DFT results

* the aqueous cleavage of the Ti-O bond of Ti(OSiH3)2(OH)-OSiH3 (a cluster model of a silicate of Ti) by F⁻, 3 further explicit waters, etchant at 1 mol/L, a path on which the metal first binds the new group: ωB97M-V/SMD//B3LYP-D4 (remark: this method missed its lab check; the vibrations don't confirm a saddle; includes the metal's uptake of water; the metal may hold too few waters; forms with a further bridge, which can be much lower, were left out) electronic energy of the third transition state relative to the separated reactants (Ti-O breaks) -71.2 kJ/mol